Calculated properties

At the HSE06 level, InAl3P3Sb (Pmm2) (-1.5% biaxial strain in the (001) plane) shows a computed band-gap energy of 1.36 eV.
According to HSE06, fluorite-type nickel disilicide (+2.25% shear strain between [110] and [001]) has a computed band-gap energy of 0.00 eV.